BaAgCuGeS4 [C2, monoclinic], carriers: holes by HSE06 with spin-orbit coupling where it matters, at 300 K → hole density-of-states effective mass (HSE06) 0.63 m_0
RaH2 [Fm-3m] by HSE06 with spin-orbit coupling where it matters, at 300 K → hole density-of-states effective mass (HSE06) 0.54 m_0
Ca2BiI [R-3m, rhombohedral] by HSE06 with spin-orbit coupling where it matters, at 300 K → hole density-of-states effective mass (HSE06) 0.41 m_0
Cu2Ga2Si3P4S4 [P-4], carriers: holes by HSE06 with spin-orbit coupling where it matters, at 300 K → hole density-of-states effective mass (HSE06) 1.52 m_0